According to a test of r2SCAN+U's magnetic order (no splitting calculated), cupric molybdate (CuMoO4) [I4_1md, #109] (remark: not an altermagnet) has a mean altermagnetic splitting in HSE06 of 0.000 eV.

According to a test of r2SCAN+U's magnetic order (no splitting calculated), MnVO3 [Cc, #9] (remark: not an altermagnet) has a mean altermagnetic splitting in HSE06 of 0.000 eV.

At the a test of r2SCAN's magnetic order (no splitting calculated) level, KMnMoO4F [C2/c, #15] (remark: not an altermagnet) shows a mean altermagnetic splitting in HSE06 of 0.000 eV.

According to a test of r2SCAN+U's magnetic order (no splitting calculated), manganese(III) oxide hydroxide (MnO(OH)) [Cc, #9] has a mean altermagnetic splitting in HSE06 of 0.000 eV.

At the HSE level, Ti2OsO6 [P2_1/c, #14] shows a mean altermagnetic splitting in HSE06 of 0.087 eV.

At the HSE level, SrPrFe2O5F [Imm2] shows a mean altermagnetic splitting in HSE06 of 0.028 eV.

At the a test of r2SCAN+rVV10's magnetic order (no splitting calculated) level, K3TiTe3 [Cmce, #64] (remark: not an altermagnet) shows a mean altermagnetic splitting in HSE06 of 0.000 eV.

At the HSE level, Ba4Mn2TiSbO11 [I4_1md, #109] shows a mean altermagnetic splitting in HSE06 of 0.320 eV.

According to HSE, K3TiMn2Sb3Te [Cm, #8] has a mean altermagnetic splitting in HSE06 of 0.203 eV.

At the HSE level, KCuCl3 [P42/mbc] shows a mean altermagnetic splitting in HSE06 of 0.011 eV.

At the a test of r2SCAN's magnetic order (no splitting calculated) level, YbMnSiO5 [P-1, #2] (remark: not an altermagnet) shows a mean altermagnetic splitting in HSE06 of 0.000 eV.

According to HSE, LiNi2O(PO4) [Cc] has a mean altermagnetic splitting in HSE06 of 0.081 eV.

According to a test of r2SCAN's magnetic order (no splitting calculated), KNa2NiO2 [I4/mmm] has a mean altermagnetic splitting in HSE06 of 0.000 eV.

According to HSE, CaFeN2 [I-42d, #122] has a mean altermagnetic splitting in HSE06 of 0.056 eV.

According to a test of r2SCAN's magnetic order (no splitting calculated), Ca2MnNbO6 [P1, #1] (remark: not an altermagnet) has a mean altermagnetic splitting in HSE06 of 0.000 eV.

According to a test of r2SCAN+U's magnetic order (no splitting calculated), spinel Cu2GeO4 (remark: not an altermagnet) has a mean altermagnetic splitting in HSE06 of 0.000 eV.